hybrid DFT (HSE06) run on alpha-Al2O3 (No. 167), pair made of N on the O site and Mg on the Al site, q = -1, S = 1/2, approximately C1 symmetry finished: N↑ − N↓ summed over all Al atoms = 0.01 electrons, N↑ − N↓ summed over all Mg atoms = 0.02 electrons, N↑ − N↓ summed over all N atoms = 0.84 electrons, N↑ − N↓ summed over all O atoms = 0.13 electrons
r²SCAN+rVV10 on rev-vdW-DF2 geometries run on bare tetragonal SrTiO3(001), TiO2-ended, ordered monolayer of the sulfonic acid C18H38O3S (R-SO3H → RSO3* + H*, R = octadecyl, H* on a surface anion), packing density 2.2 molecules/nm², 2 per supercell (remark: this kind of calculation missed its lab check; such changes were mostly too negative) finished: ΔWF upon coating (vacuum-level offset, band bending not included) = -0.06 eV